Task: estimate the rev-vdW-DF2 result for a bilayer of GaSe-type GaInSe2 (Se-In-Ga-Se from the bottom) on ZrSe2 in AbC CaaC stacking (stacking written from the bottom layer up, anion sites capitalized, lattice mismatch fully accommodated by strain) (remark: not checked against measurements; sensitive to the choice of valence shells).
Answer: energy relative to AbC AbbA stacking 79.52 meV per unit cell and interlayer distance between facing atomic planes 3.633 Å

Task: estimate the r²SCAN result for a P-substituted Si dangling-bond site (two Si and one O back-bonds) near the HfSiO₄/Si(001) interface (interface 2 (lower Si(001) face in contact with HfSiO₄), 0.6 Å into the Si) (remark: one site in one model; shallow levels aren't counted).
Answer: q for all E_F within the Si band gap 0.00 e

Q: What does r²SCAN give for Au grain-boundary diffusion in the Σ = 11 (113)[11̄0] symmetric tilt GB of FCC Rh (remark: this method missed its lab check)?
A: The activation energy for diffusion along [11̄0] (including any defect formation energy) is 2.48 eV, the activation energy for diffusion along [332̄] (including any defect formation energy) is 3.29 eV, the activation energy in the easiest direction minus the bulk value is -0.96 eV and the segregation-corrected activation energy difference, Q_gb + E_seg − Q_bulk (easiest direction) is -1.29 eV.

Q: What does LAK on r²SCAN geometries give for Tl-substituted ZnO (P63mc, Zn-site dopant fraction 2.78%, dopant concentration 1.2×10²¹ cm⁻³) (periodic neutral impurities, r2SCAN lattice of the undoped host, spin-orbit coupling neglected) (remark: not checked against measurements; its carriers are neither clearly free nor bound)?
A: The ΔE_V on doping (host-core aligned) is 0.005 eV, the Bloch spectral weight of the VB edge is 96 %, the proportion of the VBM wavefunction residing on Tl is 0.2 % and the exchange splitting of the valence band maximum (minority minus majority spin) is 0.018 eV.

Task: estimate the transition-state theory with Eckart tunneling on ωB97M-V//ωB97X-D3(BJ) result for the gas-phase ligand exchange SiF4 + SiH2Cl2 → SiHF3 + SiHCl2F (remark: not checked against measurements).
Answer: base-10 logarithm of the high-pressure-limit probability of reaction per collision at 100 °C -28.4, base-10 logarithm of the high-pressure-limit probability of reaction per collision at 200 °C -23.4, base-10 logarithm of the high-pressure-limit probability of reaction per collision at 300 °C -20.1 and base-10 logarithm of the high-pressure-limit probability of reaction per collision at 400 °C -17.8

Task: estimate the r²SCAN ΔSCF result for F on N's site next to Sc on Ga's site in wurtzite GaN in P63mc (charge 0, atom: F with 2 Ga at 1.92 to 2.13 Å and 1 Sc at 2.05 Å, part of the defect) (remark: such values missed their lab check, which had only other elements).
Answer: F 1s BE shift referenced to the fluorine-on-nitrogen defect with charge +2 -1.67 eV, initial-state component of the F 1s XPS chemical shift, referenced to fluorine substituting for nitrogen in the +2 charge state -1.95 eV and final-state contribution to the F 1s core-level shift relative to F on the N site in charge state +2 0.28 eV

Task: estimate the rev-vdW-DF2 result for NiCl on the Al/Ni-terminated (110) surface of NiAl at an initial CH₃CH(CH₂)CH₃ coverage of 3.2 nm⁻² (surface cell area 0.94 nm²).
Answer: shortest bond from adsorbate Ni to surface Ni 2.35 Å, nearest surface Al distance from adsorbate Ni 2.41 Å and nickel–chlorine bond length in the adsorbate 2.10 Å

Task: estimate the PBEsol on HSE06 geometries result for Si on Hf's site next to Zr on Hf's site in monoclinic HfO2 in P21/c (charge +1, spin 1/2, about C1 symmetry, nucleus: Hf with 7 O at 2.05 to 2.23 Å, 2.18 Å from the atom with the most spin).
Answer: spin density integrated over the atom's Voronoi cell -0.004 electrons

Q: What does DD-r²SCAN + one-dimensional multiphonon theory with HSE06 coupling give for magnesium at the indium position paired with an oxygen monovacancy in bixbyite In₂O₃ (on In bonded to 6 O at 2.19 Å on average, magnetization 1 μB per cell at charge +2 and 0 μB per cell at charge +1, not the lowest-energy form at charge +1) (remark: other routes probably dominate; such values missed their lab check badly, and real capture can be far faster)?
A: The electron capture cross section by direct multiphonon emission at room temperature for the defect in charge state +2 is 7e-18 cm².

Q: What does r²SCAN+rVV10 give for the band of the antisymmetric Si-O stretch of OH bonded to Si (mixed with the bend of OH bonded to Si; Si-O stretch of OH bonded to Si; one mode per cell) on amorphous SiO₂ surface model (OH coverage = 4.1 nm⁻²) (cell area 1.5 nm²) (remark: not checked against measurements; one small patch, and a learned potential made the glass)?
A: The absolute IR intensity A per cell (E-field perpendicular to the surface) is 1.4 km/mol.

Q: What does r²SCAN give for interstitial O at the Σ3 (112)[1-10] symmetric tilt grain boundary in diamond-cubic Si (most stable site, charge 0, one solute atom per 1.45 nm²)?
A: The shortest O–Si interatomic distance involving the solute is 1.64 Å, the q_Bader of the O solute is -1.70 e and the oxygen solute atomic volume from Voronoi analysis is 22.4 Å³.

Task: estimate the r²SCAN on HSE06 geometries result for yttrium at the hafnium position paired with an oxygen monovacancy in ordered Hf₀.₅Zr₀.₅O₂ in Pc, monoclinic (polar orthorhombic phase, Hf and Zr in alternate (001) planes, charge 0, spin 1/2, on the O site with 2 Hf and 1 Zr at a mean 2.11 Å, about C1 symmetry, nucleus: O with 2 Zr at 2.08 to 2.19 Å, 1 Hf at 2.10 Å and 1 Y at 3.02 Å, 4.75 Å from the atom with the most spin) (remark: in a test radical the isotropic part was over 25% off the all-electron value).
Answer: ¹⁷O isotropic hyperfine coupling constant -11.4 MHz and axial component of the ¹⁷O hyperfine tensor, (A∥ − A_iso)/2 -3.25 MHz

Task: estimate the transition-state theory on PBEsol with r²SCAN+rVV10's prefactor result for a single adatom of W at a step of type A (square microfacet) on Os(0001) (remark: the same calculation in r2SCAN+rVV10 missed its lab check on barriers).
Answer: hopping rate per path for step descent at 25 °C 1.9e-12 s⁻¹, hopping rate per path for step descent at 100 °C 1.4e-07 s⁻¹, hopping rate per path for step descent at 250 °C 0.052 s⁻¹ and hopping rate per path for step descent at 400 °C 62 s⁻¹

Q: What does r²SCAN give for zinc at the tin position in cassiterite (SnO₂) (M_tot = 2 μ_B at q = 0, M_tot = 1 μ_B at q = -1) (remark: the same atoms are lower as another defect; from an extrapolated curve; such values missed their lab check)?
A: The structural relaxation energy of the q = 0 state from the atomic positions of the q = -1 state is 0.33 eV and the electron–phonon coupling strength (Huang–Rhys factor) in charge state 0, from the geometry of charge state -1 is 5.4.

Q: What does RPBE//rev-vdW-DF2 give for Ru(EtCp) adsorbed on Al/Ru-terminated RuAl(110) (remark: the same calculation in rev-vdW-DF2 missed its lab check)?
A: The E_form (ref. Ru(s), CH₄(g), H₂(g)) is 7.66 eV.

Task: estimate the ωB97M-V/SMD//B3LYP-D4 with no outer waters result for [Pb(C₂H₇NO)₂(H₂O)]²⁺ dissolved in water (roughly square pyramidal, singlet, ligand bound by 2 alcohol OH and 2 amine N, protonated at coordinated alcohol O ×2; ligand, in any protonation state: ethanolamine).
Answer: HOMO energy level (E_HOMO) -9.972 eV, LUMO eigenvalue (state may have diffuse character) 0.617 eV, continuum solvation free energy ΔG_solv -817.8 kJ mol⁻¹ and molecular dipole moment referenced to the center of mass 4.29 D